Computed values

BaSrHf2O6 (space group #225)
functional: r2SCAN
density: 7.88 g/cm³
cohesive energy: 6.99 eV/atom

LiAl5As4S2 (space group #26)
functional: r2SCAN+rVV10
density: 3.21 g/cm³
energy above competing phases: 23 meV/atom
cohesive energy: 4.10 eV/atom

Gd6O(CO3)6(OH)4 (space group #143)
functional: r2SCAN
density: 5.69 g/cm³
energy above competing phases: 24 meV/atom
cohesive energy: 6.08 eV/atom

Y12ScMg45 (space group R3m)
functional: r2SCAN
density: 2.53 g/cm³
energy above competing phases: 24 meV/atom
cohesive energy: 2.31 eV/atom
states at Fermi level: 0.64 per eV per atom

Cu16Ta3Nb12WO48 (space group #5)
functional: r2SCAN
density: 5.48 g/cm³
energy above competing phases: 51 meV/atom
cohesive energy: 5.98 eV/atom

W17Re12 (space group #217)
functional: r2SCAN
density: 19.56 g/cm³
energy above competing phases: 82 meV/atom
cohesive energy: 7.72 eV/atom
states at Fermi level: 0.82 per eV per atom

Pb2LuTaO6 (space group #14)
functional: r2SCAN+rVV10
density: 10.21 g/cm³
energy above competing phases: 5 meV/atom
cohesive energy: 6.28 eV/atom

Mn2FeRu5 (space group P4/mmm)
functional: r2SCAN
density: 10.43 g/cm³
energy above competing phases: 67 meV/atom
cohesive energy: 5.31 eV/atom
states at Fermi level: 0.85 per eV per atom

thenardite-type Ag2SO4
functional: r2SCAN
density: 5.41 g/cm³
cohesive energy: 3.85 eV/atom
observed: density 5.45 g/cm³ (orthorhombic)

TiPt2Zn (space group Pmmn)
functional: r2SCAN
density: 14.20 g/cm³
energy above competing phases: -56 meV/atom
cohesive energy: 5.28 eV/atom
states at Fermi level: 0.35 per eV per atom

MnV2O7 (space group P21)
functional: r2SCAN+U
density: 3.15 g/cm³
energy above competing phases: 48 meV/atom

GaAl3B5 (space group #187)
functional: r2SCAN
density: 3.77 g/cm³
cohesive energy: 4.97 eV/atom
states at Fermi level: 0.152 per eV per atom

ZrSiTe (space group #129)
functional: r2SCAN+rVV10
density: 6.12 g/cm³
cohesive energy: 5.35 eV/atom
states at Fermi level: 0.208 per eV per atom
observed: density 6.309 g/cm³ (tetragonal, X-ray density from lattice parameters)

Bi4FeGa3O12 (space group #161)
functional: r2SCAN+U
density: 8.76 g/cm³
energy above competing phases: 44 meV/atom

InGa6Se10 (space group R32)
functional: r2SCAN+rVV10
density: 4.99 g/cm³
energy above competing phases: 11 meV/atom
cohesive energy: 3.48 eV/atom

ordered W0.5Mo0.5O3 (space group #11)
functional: r2SCAN+U
density: 6.03 g/cm³
energy above competing phases: 58 meV/atom